First-principles data

Crystal; Case; Functional; Remark; Result
a-SiO2 (4.1 OH/nm²); "HfCl4 adsorbed on a full inhibitor layer of phenol (bound by phenol + OH* → C6H5O* + H2O; 4.1 per nm²), less one molecule per cell,, in-plane cell area 1.45 nm²"; transition-state theory on rev-vdW-DF2//r2SCAN+rVV10; "not checked against measurements; one patch of a glass that a learned potential made; the slab has a lower form; with estimated vibrations"; "molecular desorption activation energy from the local Arrhenius slope at 250 °C 0.41 eV; log10 of the rate coefficient for molecular desorption in s⁻¹ at 150 °C 11.5; log10 of the rate coefficient for molecular desorption in s⁻¹ at 250 °C 12.5"
bare Cu(110); "MoO2Cl2 adsorbed on a full inhibitor layer of aniline (bound by aniline → C6H6N* + ½ H2; 3.7 per nm²), 1.08 nm² cell"; transition-state theory on r2SCAN+rVV10; "not checked against measurements; it binds more strongly between the inhibitors; rates may be too high at low temperature; with estimated vibrations"; "molecular desorption activation energy from the local Arrhenius slope at 400 °C 0.62 eV; log10 of the attempt frequency for molecular desorption in s⁻¹ at 400 °C 16.4; log10 of the rate coefficient for molecular desorption in s⁻¹ at 250 °C 10.4; log10 of the rate coefficient for molecular desorption in s⁻¹ at 400 °C 11.8; log10 of the rate coefficient for molecular desorption in s⁻¹ at 550 °C 12.6"
clean Ru(0001) surface; "bis(cyclopentadienyl)nickel adsorbed on a full inhibitor layer of aniline (bound by aniline → C6H6N* + ½ H2; 1.9 per nm²), less one molecule per cell,, in-plane cell area 1.57 nm²"; transition-state theory on optB88-vdW//r2SCAN+rVV10; "not checked against measurements; with estimated vibrations"; "molecular desorption activation energy from the local Arrhenius slope at 250 °C 3.14 eV; log10 of the rate coefficient for molecular desorption in s⁻¹ at 150 °C -17.9; log10 of the rate coefficient for molecular desorption in s⁻¹ at 250 °C -10.7; log10 of the rate coefficient for molecular desorption in s⁻¹ at 350 °C -5.9"
a-HfO2 (6.7 OH/nm²); "tetrakis(dimethylamido)hafnium adsorbed on a full inhibitor layer of (dimethylamino)dimethyl(3,3,3-trifluoropropyl)silane (bound by SiMe2(C2H4CF3)(NMe2) + H* → SiC5H10F3* + C2H7N; 1.7 per nm²), less one molecule per cell,, in-plane cell area 1.19 nm²"; transition-state theory on r2SCAN+rVV10; "not checked against measurements; one patch of a glass that a learned potential made; with estimated vibrations"; "molecular desorption activation energy from the local Arrhenius slope at 250 °C 1.24 eV; log10 of the attempt frequency for molecular desorption in s⁻¹ at 250 °C 19.1; log10 of the rate coefficient for molecular desorption in s⁻¹ at 150 °C 4.2; log10 of the rate coefficient for molecular desorption in s⁻¹ at 250 °C 7.1; log10 of the rate coefficient for molecular desorption in s⁻¹ at 350 °C 9.0"
clean Mo(110) surface; "MoO2Cl2 adsorbed on a full inhibitor layer of butanethiol (bound by BuSH → C4H9S* + ½ H2; 5.9 per nm²), less one molecule per cell,, in-plane cell area 1.54 nm²"; transition-state theory on optB88-vdW//r2SCAN+rVV10; "not checked against measurements; it binds more strongly between the inhibitors; the adsorbed precursor is ionized, so this holds only at about one per cell; with estimated vibrations"; "molecular desorption activation energy from the local Arrhenius slope at 400 °C 0.78 eV; log10 of the rate coefficient for molecular desorption in s⁻¹ at 250 °C 8.9; log10 of the rate coefficient for molecular desorption in s⁻¹ at 400 °C 10.6; log10 of the rate coefficient for molecular desorption in s⁻¹ at 550 °C 11.6"
β-Si3N4(0001) with 6.0 OH and 6.0 NH per nm², carrying the product of O-H* + RuCpEt(CO)2 → O-Ru(C5H5)(CO)2* + C2H6; H2 adsorbed, in-plane cell area 1.50 nm²; transition-state theory on ωB97M-V//r2SCAN+rVV10; "not checked against measurements; the slab has a lower form"; "molecular desorption activation energy from the local Arrhenius slope at 250 °C 0.01 eV; log10 of the rate coefficient for molecular desorption in s⁻¹ at 150 °C 12.7; log10 of the rate coefficient for molecular desorption in s⁻¹ at 250 °C 12.8; log10 of the rate coefficient for molecular desorption in s⁻¹ at 350 °C 12.8; log10 of the rate coefficient for molecular desorption in s⁻¹ at 450 °C 12.8"
clean W(110) surface; "MoCl5 adsorbed on a full inhibitor layer of phenylphosphonic acid (bound by PhPO3H2 → PC6H6O3* + ½ H2; 2.0 per nm²), in-plane cell area 1.48 nm²"; transition-state theory on rev-vdW-DF2//r2SCAN+rVV10; "not checked against measurements; the adsorbed precursor is ionized, so this holds only at about one per cell; with estimated vibrations"; "molecular desorption activation energy from the local Arrhenius slope at 400 °C 2.10 eV; log10 of the rate coefficient for molecular desorption in s⁻¹ at 250 °C -3.4; log10 of the rate coefficient for molecular desorption in s⁻¹ at 400 °C 1.2; log10 of the rate coefficient for molecular desorption in s⁻¹ at 550 °C 4.0"
non-crystalline Al2O3 with an areal fluorine density of 7.2 atoms nm⁻²; "HfCl4 adsorbed on a full inhibitor layer of aniline (bound by aniline → aniline*; 0.9 per nm²), in-plane cell area 1.11 nm²"; transition-state theory on ωB97M-V//r2SCAN+rVV10; "not checked against measurements; one patch of a glass that a learned potential made; the slab has a lower form; with estimated vibrations"; "molecular desorption activation energy from the local Arrhenius slope at 250 °C 1.48 eV; log10 of the rate coefficient for molecular desorption in s⁻¹ at 150 °C 0.5; log10 of the rate coefficient for molecular desorption in s⁻¹ at 250 °C 3.9; log10 of the rate coefficient for molecular desorption in s⁻¹ at 350 °C 6.1"
amorphous MoO3 with 4.1 OH/nm² (model of the native oxide on Mo); "tetrakis(dimethylamido)hafnium adsorbed on a full inhibitor layer of bis(dimethylamino)dimethylsilane (bound by SiMe2(NMe2)2 + H* → SiC4H12N* + C2H7N; 2.0 per nm²), in-plane cell area 1.46 nm²"; transition-state theory on HSE06-D3(BJ)//r2SCAN+rVV10; "not checked against measurements; one patch of a glass that a learned potential made; with estimated vibrations"; "molecular desorption activation energy from the local Arrhenius slope at 250 °C 1.09 eV; log10 of the rate coefficient for molecular desorption in s⁻¹ at 150 °C 7.5; log10 of the rate coefficient for molecular desorption in s⁻¹ at 250 °C 10.0; log10 of the rate coefficient for molecular desorption in s⁻¹ at 350 °C 11.6"
amorphous WO3 with 4.1 × 10¹⁴ OH/cm² (model of W native oxide); "HfCl4 adsorbed on a full inhibitor layer of 3-hexyne (bound by hexyne + H* → C6H11*; 2.7 per nm²), less one molecule per cell,, in-plane cell area 1.46 nm²"; transition-state theory on r2SCAN+rVV10; "not checked against measurements; one patch of a glass that a learned potential made; the adsorbed precursor has a lower state, perhaps behind a barrier; with estimated vibrations"; "molecular desorption activation energy from the local Arrhenius slope at 250 °C 0.95 eV; log10 of the attempt frequency for molecular desorption in s⁻¹ at 250 °C 16.6; log10 of the rate coefficient for molecular desorption in s⁻¹ at 150 °C 5.3; log10 of the rate coefficient for molecular desorption in s⁻¹ at 250 °C 7.4; log10 of the rate coefficient for molecular desorption in s⁻¹ at 350 °C 8.9"
bare cubic TaN(100), distorted; (benzene)(1,3-cyclohexadiene)ruthenium adsorbed, 1.54 nm² cell; transition-state theory on rev-vdW-DF2//r2SCAN+rVV10; "not checked against measurements; a structure isn't fully relaxed; crowded by its periodic images; its electronic state is in doubt; the adsorbed molecule has a nearly broken bond; the ideal slab's distortion is peculiar to this cell"; "molecular desorption activation energy from the local Arrhenius slope at 250 °C 2.76 eV; log10 of the rate coefficient for molecular desorption in s⁻¹ at 150 °C -12.9; log10 of the rate coefficient for molecular desorption in s⁻¹ at 250 °C -6.5; log10 of the rate coefficient for molecular desorption in s⁻¹ at 350 °C -2.3; log10 of the rate coefficient for molecular desorption in s⁻¹ at 450 °C 0.8"
Cu2O(100) with 5.6 bridging OH per nm² (a model of copper's native oxide); "HfCl4 adsorbed on a full inhibitor layer of acetylacetone (enol) (bound by Hacac + OH* → C5H7O2* + H2O; 2.8 per nm²), less one molecule per cell,, 1.43 nm² cell"; transition-state theory on rev-vdW-DF2//r2SCAN+rVV10; "not checked against measurements; with estimated vibrations"; "molecular desorption activation energy from the local Arrhenius slope at 250 °C 1.57 eV; log10 of the rate coefficient for molecular desorption in s⁻¹ at 150 °C -1.5; log10 of the rate coefficient for molecular desorption in s⁻¹ at 250 °C 2.0; log10 of the rate coefficient for molecular desorption in s⁻¹ at 350 °C 4.5"